Calculated properties

Formula & Symmetry & System & Method & Remark & Result \\
\hline
Al(acac)(CH3)2 adsorbed on Ni(111) & - & acac: acetylacetonate & rev-vdW-DF2 & this method missed its lab check; some starts fell apart, so it may be short-lived & binding energy to the surface (negative if bound) -1.32 eV; formation energy referenced to solid Al and gas-phase CH4, H2O and H2 3.35 eV \\
ruthenium aluminide & Pm-3m & in shear on (001) along [100], other stresses relaxed & RPBE & - & Cauchy shear stress at 1.4% shear strain 1.67 GPa; Cauchy shear stress at 3.5% shear strain 4.17 GPa; Cauchy shear stress at 7% shear strain 8.19 GPa; Cauchy shear stress at 10.5% shear strain 11.9 GPa; Cauchy shear stress at 14% shear strain 15.0 GPa \\
B4 zinc oxide & - & indium-for-zinc substitution (In_Zn), charge +1, atom: Zn with 4 O at 1.95 to 2.02 Å, 3.3 Å from the defect & PBEsol ΔSCF on r2SCAN geometries & such values missed their lab check, which had only other elements & Zn 2p core-level shift relative to the perfect crystal 0.47 eV \\
copper dialuminide & I4/mcm & N bound to the Cu vacancy, N next to 4 Al, including the vacancy's formation, N taken from NH3 with release of H2, removed Cu referred to the pure element & r2SCAN+rVV10 on rescaled r2SCAN geometries & not checked against measurements & E_sol (no ZPE) 0.36 eV; energy of solution corrected for zero-point vibrations using r2SCAN frequencies -0.05 eV \\
pristine NiSi(010) in the Pnma setting with b as the smallest lattice parameter & - & C atom (in C4H10Al; bonded to 2 H, C and Al, and to Ni of the surface) of reacted AlEt3 (split into C4H10Al (on Ni) and C2H5 (on Si)), coverage 0.89 per nm² & r2SCAN+rVV10 & the thin slab distorts; the surface is metastable, as it has a lower form; other products may be lower & d_C-H 1.10 angstrom; bond length d(C-C) 1.53 angstrom; d_C-Al 2.13 angstrom; adsorbate–surface C–Ni bond length 2.22 angstrom; vertical position with respect to the top non-H surface atom prior to adsorption 2.4 angstrom \\
ferroelectric lithium niobate & R3c & lanthanum-for-niobium substitution (La_Nb) & DD-RSH-CAM & - & dNN(La–O) at q = +4 2.25 angstrom; off-center displacement of La (charge state +4) 0.35 angstrom; dNN(La–O) at q = +2 2.24 angstrom; off-center displacement of La (charge state +2) 0.18 angstrom; dNN(La–O) at q = -2 2.24 angstrom; off-center displacement of La (charge state -2) 0.10 angstrom \\
Al(CH3)3···Si(O)(OSiH3)2 pre-reactive complex leading to Al(OSi(CH3)(OSiH3)2)(CH3)2 in the gas phase & - & singlet; second reactant: a molecular model of a silanone, which is an Si=O; surface modeled: silica & ωB97X-D3(BJ) & - & aluminum–carbon distance for the bond that the reaction cleaves 1.97 angstrom; Al-C Mayer bond order (bond broken by the reaction) 1.01; Al–O distance (bond formed in the reaction) 4.65 angstrom; Mayer bond order of the Al–O bond formed in the reaction 0.00; Si–C distance (bond formed in the reaction) 2.86 angstrom; Mayer bond order of the Si–C bond formed in the reaction 0.12 \\
InGaZnO4 with an amorphous structure & - & Zn atom (bonded to 4 O; 2.84 Å from the defect) at interstitial H (charge -1; as H on metal; nearest metals Zn at 1.7 Å, Zn at 1.7 Å, Zn at 2.6 Å, Zn at 2.8 Å and Zn at 3.3 Å) & r²SCAN & such values missed their lab check; a learned potential made the glass; usually not the lowest form at this charge; includes a lasting rearrangement of the glass & ⁶⁷Zn quadrupolar coupling constant C_Q 23.8 MHz; quadrupolar asymmetry 0.50 \\
interstitial oxygen in amorphous Ga2O3 & - & at a site where it rests at charge 0 as a peroxide ion, with O bonded to Ga at 1.92 Å, Ga at 2.08 Å, and O bonded to Ga at 1.89 Å, Ga at 2.10 Å & HSE06 & a learned potential made the glass; not checked against measurements, and a related check on crystals missed; the RPA puts such levels lower in energy; one site in one model; includes a lasting rearrangement of the glass & transition level ε(2−/0) measured down from the CBM 1.67 eV \\
alpha-quartz silica & P3221 & interstitial palladium atom (Pd_i), in the lowest form on its migration path & PBEsol & a rival form or path lies close; not checked against measurements & V_rel (q = +1, EF = VBM) 10.4 Å3; trace of the relaxation volume tensor for q = +1, EF at the CBM 22.9 Å3 \\
bond-breaking step C2H4* → CH2CH* + hydrogen adatom on iridium (111) with a preadsorbed CH density of 7.8 nm⁻² & - & 1.03 nm² cell & harmonic transition-state theory on optB88-vdW//rev-vdW-DF2 & the same calculation in rev-vdW-DF2 missed its lab check on clean surfaces' barriers & base-10 logarithm of the forward reaction rate constant in s⁻¹ at 200 °C 7.2; base-10 logarithm of the forward reaction rate constant in s⁻¹ at 300 °C 8.2; base-10 logarithm of the forward reaction rate constant in s⁻¹ at 400 °C 8.9; log10(k_rev/s⁻¹) at 300 °C, per site at unit coverages 8.2 \\
gas-phase DI process e⁻ + CF3CH=CHF → 2e⁻ + CHFCHCF2⁺ + F & - & parent molecule: (E)-1,3,3,3-tetrafluoropropene & ωB97M-V//ωB97X-D3(BJ) & - & thermochemical onset at 0 K 12.48 eV \\
amorphous In-Zn oxide (In:Zn = 5:1) & - & In atom (with a share of the trapped electrons; neighbours O at 2.16, 2.22, 2.26, 2.26 and 2.34 Å; nearest metal Zn at 3.12 Å; 5.85 Å from the defect) at interstitial H (charge -1; as a hydroxyl; nearest metals In at 2.6 Å, In at 2.7 Å, In at 2.8 Å, In at 2.9 Å and In at 2.9 Å) & r²SCAN & not checked against measurements; a learned potential made the glass; it may ionize in a larger cell; metals trap two of the electrons, and in HSE06 such forms are almost never as stable as charge +1; includes a lasting rearrangement of the glass; without the cell's charged background, about 0.2 eV higher per unit of positive charge; with the core hole its sign may differ & initial-state indium 1s core-electron binding energy minus its mean value in the film without defects 0.21 eV; ΔEB(In 1s, initial state) with respect to the same site in the defect-free cell 0.37 eV \\
aqueous [Ga(OH)3-NH2]⁻ & - & before any attack on the bond shown by the dash & B3LYP-D4/C-PCM & continuum solvation is poor at so high a charge & length of the Ga–N bond to the leaving group 1.895 angstrom \\
C-type scandium oxide & - & lithium diffusing interstitially, path: the lowest for long-range travel, charge +1 & HSE06 & not checked against measurements & migration barrier Em 0.56 eV \\
silicon-I & - & interstitial osmium atom (Os_i), charge -1, spin 1/2, about D2d symmetry, nucleus: Os with 10 Si at 2.46 to 2.71 Å, part of the defect and with the most spin & r2SCAN on HSE06 geometries & - & spin-up minus spin-down electron count in the atom's Voronoi cell 0.405 electrons \\
amorphous Al2O3 surface with an OH density of 7.2 nm⁻² & - & reaction benzotriazole → C6H4N3* + H* (by N-H scission), 1.11 nm² cell & ωB97M-V//r2SCAN+rVV10 & not checked against measurements; one patch of a glass that a learned potential made; other bonds change too; the slab has a lower form & ΔEr for forming the adsorbed products from the non-interacting reactants -1.11 eV \\
polar orthorhombic (Pca21) HfO2 with Al on 6.25% of the cation sites and compensating vacancies on 1.56% of the O sites & - & (001) film at +2% biaxial strain, one quasi-random Hf30Al2O63 cell, uniform polarization reversal through the tetragonal structure & r2SCAN+rVV10 & the tetragonal structure is no minimum here, so the path may pass by others & mean distance moved by the anions relative to the cations 0.416 angstrom; anion effective charge Z_eff averaged over its displacement -1.86 e \\
an SnS-type monolayer of SnS & - & at -4% biaxial strain, relaxed from a polar start & HSE06 on r2SCAN+rVV10 geometries & not checked against measurements & valence band maximum relative to the vacuum above (at 0.74 of the way from Γ to X) -4.824 eV; conduction band edge at Γ with respect to the vacuum level above the slab -2.958 eV \\
zinc cluster (n = 2) on a bare TiN(111) substrate with an titanium-terminated surface & - & lowest heaped or upright form & PBEsol & the program warned about an electronic state; the slab's magnetism may be an artefact & shortest intracluster Zn–Zn distance 2.45 angstrom; min. distance to a surface titanium atom 2.63 angstrom; net Bader charge of the cluster -0.46 e; net spin magnetization of the cluster by Hirshfeld partitioning 0.0 μB; adhesion energy relative to the free cluster frozen in its supported geometry (positive = bound) 2.51 eV \\
product complex for the gas-phase ligand-exchange reaction TaF5 + Al(CH3)2Cl → TaClF4 + Al(CH3)2F & - & singlet & ωB97X-D3(BJ) & - & tantalum–fluorine distance for the bond that the reaction cleaves 2.08 angstrom; Ta-F Mayer bond order (bond broken by the reaction) 0.48; aluminum–chlorine distance for the bond that the reaction cleaves 4.88 angstrom; Al-Cl Mayer bond order (bond broken by the reaction) 0.00; Ta–Cl distance (bond formed in the reaction) 2.27 angstrom; Mayer bond order of the Ta–Cl bond formed in the reaction 1.22 \\
cubic zirconium nitride & - & complex of the nitrogen vacancy and a phosphorus-for-nitrogen substitution (V_N–P_N), in the lowest form on its migration path & RPBE & not checked against measurements & relaxation volume ΔV_rel 12.5 Å3 \\
4H-silicon carbide & - & fluorine-for-carbon substitution (F_C), 4H polytype, hexagonal (h) C site, charge +1, F relaxed off the site, no free-carrier scattering, averaged over directions & PBEsol (partly with r2SCAN force constants) + T-matrix and Boltzmann transport & the same calculation in r2SCAN missed its lab check on dopants that give free carriers; the defect's scattering is probably a little low; from a small supercell, whose images affect the defect strongly; rough, as an atom is too loosely held to be harmonic & n_defect for a 10% reduction in κL at room temperature 1.2e+18 cm⁻³; n_defect for a 50% reduction in κL at room temperature 3e+19 cm⁻³ \\
GaAs (F-43m) with Mg on 1.56% of the Ga sites (3.4×10²⁰ cm⁻³) & - & periodic array of neutral dopants, at the undoped r2SCAN lattice & r²SCAN & not checked against measurements & calculated shift in band-gap energy when only the dopants' lattice strain is included -0.018 eV \\